{"compound": "reaction Ir(CH2CHCHCH2)(Cp)* + O* → Ir(cyclo[CCHCHCHCH])(CH2CHCHCH2)* + OH* on Ir(111) precovered with 7.4 O per nm²", "system": "A = 1.61 nm²", "method": "optB88-vdW//rev-vdW-DF2", "remark": "the same calculation in rev-vdW-DF2 missed its lab check on clean surfaces' barriers", "Ea relative to separately adsorbed reactants [eV]": 0.74}